Calculated properties

1. CoCuAl3 in R3m, #160, (11-20) surface plane, 8.2 Å slab: HSE06 magnetic moment 0.35 μ_B/atom
2. Sc3Pt3CuGe2 in P-62m, (10-10) surface, 22.7 Å film: r2SCAN E_vac − E_F 3.91 eV
3. Ba4AgZn in P4/mmm, #123, palladium replacing silver, 25% Pd substitution: LDA density of states within about 0.4 eV of the Fermi energy 0.945 states/eV per atom
4. Nb3S4 in P6_3/m, #176: GFN1-xTB (tight binding) density of states within about 0.4 eV of the Fermi energy 0.945 states/eV per atom
5. Cu3In in P63/mmc, (0001) surface, 4.3 Å film: r2SCAN E_vac − E_F 4.49 eV
6. RbAgO2 in C2/c, #15, (100) surface plane, 6.5 Å slab: PBEsol E_vac − E_VBM 3.09 eV
7. Cs2SnCl3Br in I4mm, #107, indium replacing tin, 1 in every 5 substituted: r2SCAN unit-cell parameter a 5.524 Å, c 17.76 Å, mean dopant–neighbour distance over the 6 closest atoms 2.747 Å, ΔV_atom/V_atom -1.138 %
8. NbSn2PtTe2Se6 in P-1: r²SCAN+D3(BJ) density of states within about 0.4 eV of the Fermi energy 0.356 states/eV per atom
9. Fe3Pt5 in P2/m, #10: PBEsol unit-cell parameter a 5.386 Å, unit-cell parameter b 3.819 Å, c 5.398 Å
10. CaMgGe4O10 in Pmc2_1, #26: DD-RSH-CAM theoretical E_g 6.27 eV
11. Y3Pd3Ag2 in P63/mcm, (10-11) surface, 6.6 Å film: r2SCAN surface energy per unit area 1.30 J/m2
12. Ba2ZnPAs in P2_1/m, #11: r²SCANh theoretical E_g 1.12 eV
13. Ag5CuAu in P2/m, #10: PBEsol density ρ 11.90 g/cm^3, ⟨d_NN⟩ 2.753 Å, c 16.25 Å, lattice parameter β (conventional cell) 96.46 deg, average distance from Cu to its 12 nearest neighbors 2.777 Å, average distance from Au to its 12 nearest neighbors 2.796 Å
14. GaO in Imm2, (110) surface, 5.8 Å film: r2SCAN E_vac − E_F 5.25 eV
15. WRu2Ni in P4/mmm, #123, neutral vacancy on the nickel sublattice, supercell of 32 atoms: r2SCAN density of states within about 0.4 eV of the Fermi energy 0.714 states/eV per atom
16. CdSnAsP in I2_12_12_1, #24: HSE06 (remark: doubtful: it includes the strain energy of another functional's geometry) E_form -0.15 eV/atom
17. FePS in P2_1/c, #14, silicon replacing phosphorus, 12.5% Si substitution: OFR2 cell spin magnetic moment 0.995 μ_B, highest spin moment of any atom 0.719 μ_B
18. Ag3PSe4 in Pmn2_1, #31, (100) surface plane, 3.9 Å slab: PBEsol E_vac − E_VBM 5.36 eV
19. TiSnS2Se2 in Imm2: r2SCAN density of states within about 0.4 eV of the Fermi energy 0.191 states/eV per atom
20. Ti3Ni3GeSi2 in P-62m, #189: PBEsol C33 283.1 GPa, C44 129.1 GPa, VRH Poisson's ratio 0.275, polycrystalline longitudinal elastic wave velocity v_l 7.003 km/s, aggregate shear-wave velocity V_S 3.902 km/s, Debye temperature derived from elastic moduli 549.4 K
21. ZrCu3 in P6_3/mmc, #194: SevenNet-l3i5 (machine-learned potential) average volume per atom 14.8 Å3/atom
22. Ba2IrO6 in Fm-3m, #225, (110) surface plane, 8.6 Å slab: SevenNet-l3i5 (machine-learned potential) surface energy per unit area 0.31 J/m2
23. HfSnS3Se in P-1, #2, chlorine replacing selenium, 1 in every 4 substituted: vdW-DF2 (remark: doubtful: it includes the strain energy of another functional's geometry) energy of substitution -0.59 eV
24. β-Cr2N, indium replacing chromium, 1 in every 18 substituted: HISS+SOC density of states within about 0.4 eV of the Fermi energy 0.250 states/eV per atom
25. Ti6CoSe2 in P-62m, #189: vdW-DF3-opt2 theoretical E_g 0.00 eV
26. SrAgBiSe3 in P2_1/m, #11, (010) surface plane, 10.4 Å slab: HISS+SOC theoretical smallest valence-to-conduction band gap at the same k-point 1.904 eV
27. C54-TiSi2, (110) surface plane, 6.2 Å slab: LDA E_vac − E_F 4.99 eV [observed: TiSi2 (Fddd): work function = 3.95 eV]
28. TaGaOCl4 in C2, #5, two-dimensional (2D) nanosheet, N = 2 layers: HISS+SOC theoretical smallest valence-to-conduction band gap at the same k-point 3.402 eV, harmonic mean of the directional hole effective masses 0.671 mₑ
29. ScHfAu4 in P4/mmm, #123, (110) surface plane, 5.0 Å slab: HSE06 (remark: doubtful: it includes the strain energy of another functional's geometry) surface energy per unit area 1.23 J/m2
30. La2CoSi in R3m, (11-20) surface, 8.1 Å film: HSE06 (remark: doubtful: the gap is so narrow that the bands may be crossed or inverted) theoretical smallest valence-to-conduction band gap at the same k-point 0.140 eV
31. BaCaAl4O8 in Pm, #6: DD-r²SCANH median optical transition energy E_med 15.42 eV
32. Sc7Ge2Te2 in Imm2, #44, (010) surface plane, 13.7 Å slab: r²SCAN+rVV10 density of states within about 0.2 eV of the Fermi energy 0.985 states/eV per atom